DFT results

[rev-vdW-DF2] Mo(C6H6)2 adsorbate on tetragonal MoSi2(112) (Si termination) precovered with N(CH3)2 at 3.6 nm⁻², in-plane cell area 1.65 nm²: d_max(Mo-C) within the adsorbate = 2.31 Å, C–C bond length in the adsorbate = 1.42 Å